Simulation summary

With HSE06, we obtain for the (100) surface of InGaS2 (P21/m) (12.7 Å film) a specific surface energy of 0.08 J/m².

Calculations on the point defect Bi(Cu) in a sheet of CrCu2Se4 (1-in-8 replacement) with r2SCAN yield a workfunction of 5.28 eV.